We ran DFT (r2SCAN) on a dilute Ni solute in V5Se4 (C2/m) (remark: it replaces V) and found that its solution enthalpy at the solid solubility limit is 1.65 eV, its volume change ΔV is -3.8 Å³ per solute atom and its impurity moment μ_imp is 0.8 Bohr magnetons.